Simulation summary

Crystal  Case  Functional  Remark  Share of the mode's kinetic energy (on a nearby C)  Share of the mode's kinetic energy (on a C 1.89 Å from the defect's Si)  Share of the mode's kinetic energy (on a C 1.82 Å from the defect's Si)  Share of the mode's kinetic energy (on the defect's Si)  Share of the mode's kinetic energy (on a Si 2.36 Å from the defect's Si)
4H-SiC  $\mathrm{Si_{i}}$, 4H polytype, charge -2, C1 symmetry, local vibrational mode: the 4th highest of 4 found about its light atoms, mostly of atoms other than the defect's Si, in a phonon gap  r2SCAN  further local modes may be missing  0.31  0.18  0.06  0.05  0.04